Simulation summary

Within DFT (PBEsol), the (100) surface of In3AsSSe2 (space group Pmn21) (6.2 Å film) is found to have a valence band maximum below the vacuum level of 5.5 eV. Within MS0, the (010) surface of BaV2O6 (space group C2/m) (3.7 Å film) is found to have a valence band maximum below the vacuum level of 7.2 eV.